{"compound": "gaseous SiFClBr2", "system": "name: dibromochlorofluorosilane", "method": "binary-encounter-Bethe (BEB) theory on Hartree-Fock orbitals with an ωB97M-V threshold", "remark": "this method missed its lab check", "peak total electron-impact ionization cross section [Å²]": 13.2}
{"compound": "gaseous GaBr3(NCMe)", "system": "name: (acetonitrile)tribromogallium", "method": "binary-encounter-Bethe (BEB) theory on G0W0 levels//ωB97X-D3(BJ)", "remark": "this method missed its lab check", "peak total electron-impact ionization cross section [Å²]": 22.2}
{"compound": "gaseous TeF6", "system": "name: tellurium hexafluoride", "method": "binary-encounter-Bethe (BEB) theory on Hartree-Fock orbitals with an ωB97M-V threshold", "remark": "this method missed its lab check; its ionization threshold is unsure", "peak total electron-impact ionization cross section [Å²]": 8.42}
{"compound": "gaseous InCl2", "system": "name: indium dichloride", "method": "binary-encounter-Bethe (BEB) theory on G0W0 levels//ωB97X-D3(BJ)", "remark": "this method missed its lab check", "peak total electron-impact ionization cross section [Å²]": 11.2}